Simulation summary

crystal & system & method & remark & doped-to-undoped band velocity ratio at the Fermi surface, corrected for supercell band folding & Bloch spectral weight of the unfolded band at the Fermi level E$_{F}$ [%] & proportion of the band's wavefunction weight on Ge sites at E = E$_{F}$ [%] & site-projected band weight at the Fermi surface (replaced atom, before doping) [%] \\
\hline
ZnO (space group P63mc) doped with 1.2×10²¹ cm⁻³ Ge (2.78% of the Zn sublattice) & regularly spaced neutral dopants, constrained to the pristine r2SCAN cell, no SO coupling & r2SCAN & not checked against measurements & 0.99 & 90 & 4.1 & 1.2 \\